DFT-LDA run on MgMnIn4Se8 (R3m) (remark: not the ground state; doubtful: it includes the strain energy of another functional's geometry) finished: formation energy = -0.52 eV per atom
WC run on AsB2Sb (No. 8), Cm ordered phase, 44% dissimilar pairs (remark: doubtful: it includes the strain energy of another functional's geometry) finished: formation energy = 0.23 eV per atom
DFT (PBEsol) run on CoGeMn (No. 107) finished: formation energy = -0.04 eV per atom
revTPSS run on SrMg5Bi4 (P-3m1) (remark: doubtful: it includes the strain energy of another functional's geometry) finished: formation energy = -0.43 eV per atom
DFT (PBEsol) run on Ga4Nb3Ti (No. 25) finished: formation energy = -0.41 eV per atom
DFT-LDA run on Ag3Co3NiRu (No. 1), P1 ordered phase, 40% dissimilar pairs (remark: doubtful: it includes the strain energy of another functional's geometry) finished: formation energy = 0.36 eV per atom
DFT (r2SCAN) run on CoF6Sr (No. 166) finished: formation energy = -2.77 eV per atom
DFT (r2SCAN) run on CuLi2S4Ta (No. 7) finished: formation energy = -1.15 eV per atom